Simulation summary

compound & case & theory & remark & m$_{spin}$(coated FM slab) − m$_{spin}$(uncoated FM slab) [μB per molecule] \\
\hline
bare Ni(111) surface & ordered monolayer of the alkyne C20H38 (R-C≡CH → RCC* + ½ H2, R = octadecyl), molecular coverage 5.5 nm⁻², 2 per periodic cell & r2SCAN+rVV10 on rev-vdW-DF2 geometries & not checked against measurements; uncertain by about 0.2 μB & -1.1 \\